Dimethylbis(methylcyclopentadienyl)hafnium adsorbed on a-SiO₂ (4.1 OH/nm²) (supercell area 1.45 nm², p_gas = 10 Pa) was studied in transition-state theory on optB88-vdW//r2SCAN+rVV10 (remark: not checked against measurements; one patch of a glass that a learned potential made; the slab has a lower form), where its lg θeq for molecular adsorption at 250 °C, with no reactions considered equals -1.9.
the surface reaction HCOOH* + Cl* ⟶ HCOO* + HCl* on the Mo(321) slab was studied in harmonic transition-state theory on optB88-vdW//rev-vdW-DF2 (remark: the same calculation in rev-vdW-DF2 missed its lab check on barriers), where its log₁₀(k1/s⁻¹), forward step, per site with θ = 1 for each adsorbed reactant, T = 200 °C equals -1.3, its log₁₀(k1/s⁻¹), forward step, per site with θ = 1 for each adsorbed reactant, T = 300 °C equals 1.2, its log₁₀(k1/s⁻¹), forward step, per site with θ = 1 for each adsorbed reactant, T = 400 °C equals 3.0 and its log10 of the reverse rate constant in s⁻¹ at 300 °C, per site at unit coverages equals 11.0.
Within HSE06-D3(BJ)//r2SCAN+rVV10, the reaction AsH3(g) → AsH2* + H* (dissociative adsorption; AsH2 goes to the In atom and H to the P atom) at the two atoms of one dimer (bare In and bare P) on clean (2×4)-reconstructed (001) surface of InP with mixed dimers (2.77 nm² supercell) (remark: not checked against measurements) is found to have an adsorption energy before reaction (negative if bound) of -0.65 eV and an E(product) − E(separated reactants) of -1.15 eV.
Within ωB97M-V//PBE0-D3(BJ), the gas-phase reaction [Y(SMe)3]2 → 2 Y(SMe)3 (remark: not checked against measurements) is found to have a reaction enthalpy for dissociation at 298 K of 306.2 kJ mol⁻¹, a free energy change ΔG for the reaction at 298 K, 1 bar of 241 kJ mol⁻¹, a free energy change ΔG for the reaction at 500 K, 1 bar of 199 kJ mol⁻¹ and a free energy change ΔG for the reaction at 700 K, 1 bar of 160 kJ mol⁻¹.
gaseous CH2CHI (10 Pa partial pressure, N₂ buffer gas at 100 Pa) was studied in unimolecular rate theory on ωB97M(2)//PBE0-D3(BJ) (remark: the same calculation in ωB97M-V missed its lab check on main-group rates; faster routes may be missing), where its log10 of the upper limit to the total single-step unimolecular decomposition rate in s⁻¹ at 100 °C equals -23.4, its log10 of the upper limit to the total single-step unimolecular decomposition rate in s⁻¹ at 200 °C equals -15.6, its log10 of the upper limit to the total single-step unimolecular decomposition rate in s⁻¹ at 300 °C equals -10.6, its log10 of the upper limit to the total single-step unimolecular decomposition rate in s⁻¹ at 400 °C equals -7.1 and its temperature for an upper-limit total one-step unimolecular decomposition rate of 0.01 s⁻¹ equals 640 °C.
Within DD-PBE0 on r2SCAN geometries, an interstitial La atom in a-SiC:H with 42% H (charge state +1, averaged over cells) (remark: not checked against measurements; the glass is a bond-switching model; a lower path may be missing) is found to have a barrier to diffuse 10 Å from its lowest-energy site of 2.90 eV.
Within HSE06 on r2SCAN geometries, an O atom (bonded to 3 In; 3.80 Å from the defect) at an O vacancy holding two H (charge 0; as two H on metals; the missing O was bonded to 4 In; nearest metals In at 2.1 Å, In at 2.2 Å, In at 2.2 Å, In at 2.3 Å and Zn at 3.5 Å) in a-InZnO (In:Zn = 1:1) (remark: such values missed their lab check; a learned potential made the glass) is found to have a nuclear quadrupole coupling constant C_Q of ¹⁷O of 4.64 MHz.
Within ωB97M-V//ωB97X-D3(BJ), the gas-phase dissociation c-C4HF7⁺ (rearranged) → C4HF6 (SMILES F[C]1C(F)C(F)(F)C1(F)F) + F⁺ (parent molecule: heptafluorocyclobutane) (remark: not checked against measurements) is found to have a D(0 K) of 11.34 eV.
Within r2SCAN with semicore states, an O atom (bonded to 2 In, 1 Ga and 1 Zn at 1.86 to 2.30 Å) in amorphous oxide with a metal composition of In:Ga:Zn = 3:1:1 (undefected host, quenched structure no. 3) (remark: such values missed their lab check; a learned potential made the glass) is found to have a nuclear quadrupole coupling constant C_Q of ¹⁷O of -2.44 MHz.
regular O atom near the a-Al₂O₃/a-InGa₃Zn₂O₈ interface (1.2 Å into the amorphous Al2O3 from interface 1, total charge +1, reaction: O-H → H on another O, sought towards the channel's middle) was studied in r2SCAN + harmonic transition-state theory (remark: one path at one site in one model; the reactants have a lower arrangement; only H's modes are counted, with one too many at the saddle; no tunnelling; not checked against measurements), where its hydrogen/deuterium rate ratio of the forward reaction at 125 °C equals 1.3 and its hydrogen/deuterium rate ratio of the forward reaction at 400 °C equals 1.2.
Within rev-vdW-DF2, HfCp(NMe2)3 adsorbed on bare RuAl(110) (coverage 1.00 per nm², intact) (remark: the same calculation in r2SCAN+rVV10 missed its lab check; partly dissociated, with a bond stretched by over 18%; at best metastable, as a reacted form is lower in r2SCAN+rVV10) is found to have an adsorption energy E_ads (negative = exothermic) of -2.77 eV.
The reaction Hf(OtBu)4 → Hf(OtBu)3* + OtBu* (Hf(OtBu)4 = tetrakis(tert-butoxo)hafnium) at a full inhibitor layer of acetylacetone (enol) (bound by Hacac → C5H7O2* + ½ H2; 2.5 per nm²) on bare Ru(0001) (1.57 nm² cell) was studied in r2SCAN+rVV10 (remark: an unconfirmed saddle; the inhibitors move aside, over an unknown barrier), where its Hf–O distance of the forming or breaking bond in the activated complex equals 2.93 Å and its O–Ru distance of the forming or breaking bond in the activated complex equals 2.94 Å.